Computed values

When a Pd atom occupying a Co lattice site (site 2 of 2) in Al4Co3Fe (space group P4/mmm, #123) (1 in 12) is calculated with MACE-MPA-0 (machine-learned potential), the substitution energy is -0.23 eV.
When Br substituting for Se in La3Se4 (space group I-43d) (1 in 16) is calculated with r²SCAN, the substitution energy is 0.90 eV.
When an Al atom occupying an In lattice site in InNi3N (space group Pm-3m, #221) (1 in 8) is calculated with rev-vdW-DF2 (remark: doubtful: it includes the strain energy of another functional's geometry), the substitution energy is -0.74 eV.
When Se substituting for Ge in chalcopyrite ZnGeAs2 (space group I-42d) (1 in 8) is calculated with r²SCAN, the substitution energy is 2.01 eV.